* amorphous In-Ga-Zn-O (In:Ga:Zn = 1:1:2), Ga atom (bonded to 4 O; 3.99 Å from the defect) at an O vacancy (charge +2; the missing O was bonded to 1 In, 1 Ga and 2 Zn; nearest metals Zn at 2.4 Å, In at 2.4 Å, Zn at 2.6 Å, Ga at 2.8 Å and Ga at 3.6 Å): HSE06 on r²SCAN geometries (remark: such values missed their lab check; a learned potential made the glass; includes a lasting rearrangement of the glass) quadrupole interaction constant C_Q of the ⁷¹Ga nucleus 10.9 MHz
* wurtzite Al0.75Sc0.25N with B on 8.33% of the cation sites, (0001) film at +3% biaxial strain, one quasi-random Al32Sc12B4N48 cell: r²SCAN+rVV10 (Z*11 + Z*22)/2 of Al, mean, with axis 3 along c 2.63 e, mean BEC of Al along c 2.82 e, (Z*11 + Z*22)/2 of B, mean, with axis 3 along c 2.15 e, mean BEC of B along c 2.61 e, (Z*11 + Z*22)/2 of Sc, mean, with axis 3 along c 3.02 e, mean BEC of Sc along c 3.37 e
* TiI4 + Al(C2H5)3 → Ti(C2H5)I3 + Al(C2H5)2I (gas-phase ligand exchange): ωB97X-D3(BJ) S(TS) − ΣS(isolated starting reactants) at 298 K and 1 bar for step 1 of 2 on the singlet path -192.0 J/(mol K), ZPE(TS) − ΣZPE(separated reactants) for step 1 of 2 on the singlet path 4.4 kJ/mol
* reaction HI* + O* → OH* + I* on Ru/Si-terminated CsCl-type RuSi(110): harmonic transition-state theory on r²SCAN+rVV10//rev-vdW-DF2 (remark: the same calculation in rev-vdW-DF2 missed its lab check on barriers; no saddle was found on the path) log10 of the site-normalized forward rate constant in s⁻¹ at unit coverages, 200 °C 12.8, log10 of the site-normalized forward rate constant in s⁻¹ at unit coverages, 300 °C 13.0, log10 of the site-normalized forward rate constant in s⁻¹ at unit coverages, 400 °C 13.1, log10 kb (s⁻¹ per site, unit coverages) at 300 °C 3.6
* Si, Al–C complex (Al_Si–C_i), charge 0, spin 1/2, about C2v symmetry, nucleus: Si with 4 Si at 2.34 to 2.36 Å, 5.26 Å from the atom with the most spin, mean of 4 alike: r²SCAN on HSE06 geometries net unpaired spin inside the atomic Voronoi polyhedron 0.013 electrons
* bare a-InGaZnO4, Zn atom (bonded to 2 C, and to O and Zn of the surface) of intact adsorbed ZnEt2, at a coverage of 0.86/nm²: PBEsol ΔSCF on r²SCAN+rVV10 geometries (remark: its lab check passed, but had no case like this; one small patch, and a learned potential made the glass; at best metastable, as a reacted form is lower) ΔBE(Zn 2p3/2) vs. the substrate peak 0.82 eV
* HfZrO4 (Pc), C on O's site next to C on O's site, polar orthorhombic phase, Hf and Zr in alternate (001) planes, charge 0, at a 4-fold site of O, C1 symmetry, local vibrational mode: the only one, mainly a stretch of C-C: r2SCAN meta-GGA (remark: its lab check passed, but had no case like this) harmonic frequency ω 1402 cm⁻¹, harmonic frequency with both ¹²C atoms of the defect replaced by ¹³C 1347 cm⁻¹
* β-Ga2O3 (C2/m) with Sn on 2.5% of the Ga sites (9.5×10²⁰ cm⁻³), periodic array of neutral dopants, site beside 6 O, at the undoped r2SCAN lattice, site symmetry m: r2SCAN meta-GGA (remark: not checked against measurements) average distance from Sn to its nearest neighbors 2.063 angstrom, min. NN distance of Sn 2.022 angstrom, longest bond length around Sn 2.109 angstrom, Sn offset from the regular lattice position 0.02 angstrom, mean radius R1 of the replaced atom's first coordination shell in the dopant-free host 1.998 angstrom
* SiF* → F* + Si* on the Si-terminated (110) surface of Mo3Si: r²SCAN+rVV10//rev-vdW-DF2 (remark: not checked against measurements) energy change of the surface reaction, each species adsorbed on its own -0.03 eV
* TiN (Fm-3m), Si on Ti's site at the coherent twin boundary through the cations on (111): r2SCAN meta-GGA (remark: not checked against measurements; the reference site may not be converged) E_seg at the site nearest the fault plane, negative for binding 1.730 eV, segregation energy at the lowest-energy site near the fault (negative = bound) -0.206 eV, Δγ per 1% of sites (dilute random solution estimate) 23.8 mJ/m²
* Sn_2/θ-TaN(0001)-Ta (clean surface, Ta-terminated), before reaction with the surface: r²SCAN+rVV10 (remark: this method missed its lab check; the program warned about an electronic state; the slab's magnetism may be an artefact) energy of the heaped or upright form less the flat-lying form 3.03 eV
* Ti5Si3(10-10) surface (P6_3/mcm, hexagonal), outer planes as cut: Ti2/Ti2Si2/Ti2/Ti2 at depths of 0.0/1.6/3.2/3.8 Å: optB88-vdW//rev-vdW-DF2 (remark: not checked against measurements) electron work function 4.1 eV; vs measured: Ti5Si3 (P63/mcm): work function = 3.71 eV
* isolated Ru adatom on the single-layer Mo0.75Ru0.25/Mo(110) surface alloy: r²SCAN+rVV10 (remark: this method missed its lab check on metal adatoms; the added element's arrangement is assumed) energy of adsorption from the free atom (negative for stable adsorption) -6.242 eV
* reaction of H2O with SiH2Br(SiH3) in water to give HBr and SiH2(OH)(SiH3), in pure water, 1 M undissociated molecules, continuum solvation only: ωB97M-V/SMD//B3LYP-D4 (remark: checked against only a few measurements) reaction free energy at 25 °C 11.7 kJ/mol, reaction energy (electronic, no ZPE or thermal corrections) 27.1 kJ/mol
* the gas-phase dissociation AlF3(NCMe) → AlF2(NCMe) + F, NCMe: acetonitrile: ωB97M-V//ωB97X-D3(BJ) (remark: not checked against measurements) 0 K bond dissociation energy 7.22 eV
* monoclinic ZrO2, substitutional W impurity at the Zr site (WZr), net spin moment: 1 μB for charge +1, 2 μB for charge 0: DD-r²SCAN (remark: such barriers missed their lab check, and real ones can be far lower) Marcus activation energy for electron capture by the defect in charge state +1 0.37 eV
* 1-methoxy-2-methyl-2-propanol adsorbed on hydroxylated α-Al2O3(0001), with 15.3 bridging OH per nm², molecular adsorption, coverage 0.73 nm⁻²: r²SCAN+rVV10 deformation energy of the substrate 0.07 eV, adsorbate strain energy (distortion/interaction analysis) 0.07 eV, interaction energy between the distorted adsorbate and distorted surface -1.18 eV, E_ads,nl (nonlocal dispersion part of the adsorption energy) -0.38 eV
* amorphous indium-gallium oxide (3:1 In:Ga), O atom (bonded to 4 In; 3.06 Å from the defect) at interstitial H (charge -1; as H on metal; nearest metals In at 1.9 Å, In at 2.0 Å, Ga at 3.0 Å, In at 3.1 Å and In at 3.4 Å): r2SCAN meta-GGA (remark: not checked against measurements; a learned potential made the glass; usually not the lowest form at this charge; includes a lasting rearrangement of the glass; without the cell's charged background, about 0.2 eV higher per unit of positive charge; with the core hole its sign may differ) O 1s binding energy shift without final-state effects, relative to the O average in the defect-free film 0.06 eV, initial-state O 1s core-level binding energy shift relative to the same atom in the defect-free structure -0.13 eV
* initially clean Ge(100)-p(2×2) with buckled dimers after adsorption of 3.1 F atoms per nm², A = 1.28 nm² per surface cell: r²SCAN+rVV10 (remark: from a provisional projection) ICOHP(F-Ge), mean for added F bonded to 1 Ge -6.85 eV, ICOBI bond index of the F–Ge bonds, averaged over added F with Ge coordination number 1 0.67
* WNiP2 (P6_3/mmc, hexagonal), after r2SCAN structural relaxation: HSE06 + Boltzmann transport with a constant relaxation time (remark: the same calculation in r2SCAN missed its lab check on Hall coefficients for a constant mean free path) weak-field ordinary Hall coefficient at 295 K with the magnetic field along the a axis 3.41 ×10⁻¹⁰ m³/C, 295 K low-field ordinary Hall coefficient (B along c, electrons negative, holes positive) -13.6 ×10⁻¹⁰ m³/C, directionally averaged low-field Hall coefficient R0 at T = 295 K -2.28 ×10⁻¹⁰ m³/C
* first transition state in the aqueous cleavage of the Ge-O bond of GeCl(OH)2-OGeH3 (a cluster model of GeO2) by H2O2 (keeping its O-O bond), 3 further explicit waters, etchant at 1 mol/L, associative path; at this point: Ge-O forms and H transfer: ωB97M-V/SMD//B3LYP-D4 Ge-O Wiberg bond order (bond to the leaving group) 0.72, intrinsic atomic orbital partial charge on the central germanium atom 1.59 e, leaving O atom charge (IAO) -0.91 e, Ge-O Wiberg bond order (forming bond) 0.36
* SO2(OH)⁻ formation from gaseous CF3SO3H by electron-induced dipolar dissociation with loss of CF3⁺, parent molecule: trifluoromethanesulfonic acid: B2GP-PLYP-D3(BJ)//ωB97X-D3(BJ) (remark: not checked against measurements) minimum energy thermochemically required for the reaction at 0 K 8.62 eV
* amorphous In-Ga-Zn-O (In:Ga:Zn = 2:1:2), metal atom (of those within 4 Å) whose 1s level changes most at an O vacancy (charge +2): HSE06 ΔSCF on r²SCAN geometries (remark: not checked against measurements; a learned potential made the glass; without the cell's charged background, about 0.2 eV higher per unit of positive charge; some sites include a lasting rearrangement of the glass) ΔEB(In 3d) relative to the In average in the defect-free film (mean of 9 sites where the atom is In) 0.59 eV, In 3d XPS binding-energy shift from the element's average in the defect-free film (lowest of 9 sites occupied by In) 0.20 eV, In 3d binding energy minus its mean over In atoms in the defect-free film, highest of 9 sites where the atom in question is In 0.88 eV, mean In 3d binding energy of the 3 sites bound to 4 O minus that of all In atoms in the defect-free film 0.65 eV, mean In 3d binding energy of the 4 sites bound to 5 O minus that of all In atoms in the defect-free film 0.54 eV, ΔEB(Zn 2p) relative to the Zn average in the defect-free film (mean of 5 sites where the atom is Zn) -0.02 eV
* W adatom on freestanding h-BN monolayer with a B vacancy, biaxially stretched by 2%, at the top of the penetration barrier: r²SCAN+rVV10 atom-to-midplane distance of the sheet 0.20 angstrom, W Bader charge 1.51 e, m_Hirshfeld(W) 0.68 Bohr magnetons, total spin moment M_tot 1 Bohr magnetons, r_min(W–N) 1.83 angstrom, r_min(W–B) 2.56 angstrom